rev-vdW-DF2 run on IrF(ads) → Ir(ads) + F(ads) on Si-covered Ir(111) (16.5 Si atoms/nm²), supercell area of 1.03 nm² (remark: the layer has a lower arrangement that the search missed; the surface itself rearranges; counts from the reactant's rearranged layer; the top may be too high, as its layer is in a higher form than the reactant's; the layer is metastable) finished: magnitude of the transition state's imaginary frequency (rigid slab) = 56 cm-1
rev-vdW-DF2 run on BH2Cl* → BHCl* + H* on Mo(111) (remark: the barrier may be far too high, as the path may not begin at the reactant's lowest pose; a reactant or product has no intact minimum) finished: magnitude of the transition state's imaginary frequency (rigid slab) = 248 cm-1, net Bader charge on the adsorbate in the transition state = -1.10 e, zero-point correction to the forward barrier = -0.12 eV